Calculated properties

Crystal & Symmetry & Case & Theory & Remark & ΔE_f relative to the most stable Cl site (Al-rich limit set by E_f = 0 for a native defect) [eV] & ΔE_f relative to the most stable Cl site (Y-rich limit set by E_f = 0 for a native defect) [eV] & Relative formation energy of Cl (most stable site = 0) at chemical potentials midway between the two limits [eV] \\
\hline
hexagonal YAl3 & P6_3/mmc & vacant yttrium site complexed with a chlorine interstitial defect & r2SCAN & not checked against measurements & 0.00 & 4.37 & 2.01 \\